{"formula": "ScPt4Al3", "sg": "R-3m", "xc": "HSE12s", "theoretical energy band gap [eV]": 0.00}
{"formula": "MgHf3N4", "sg": "Pm-3m", "xc": "HSE06", "D(E) averaged from about 0.4 eV below to about 0.4 eV above E_F [states/eV per atom]": 0.145}
{"formula": "Ni₄Pt₅Co", "sg": "P4/mmm, #123", "xc": "PBEsol", "D(E) averaged from about 0.2 eV below to about 0.2 eV above E_F [states/eV per atom]": 1.382, "DOS spin polarization near E_F [%]": -47.07, "maximum spin magnetic moment on a single atom [μ_B]": 1.929}
{"formula": "ZnSnSCl2", "sg": "Cmcm", "xc": "MS-B86bl", "remark": "doubtful: it includes the strain energy of another functional's geometry", "ΔE_f [eV per atom]": -0.68}